Calculated properties

Compound & Theory & HSE06 adsorption energy of CO [eV] \\
\hline
palmierite-type Ba3Nb2O8 (01-15) surface & the study of adsorption in HSE06 (starting from r2SCAN's structures) & -0.18 \\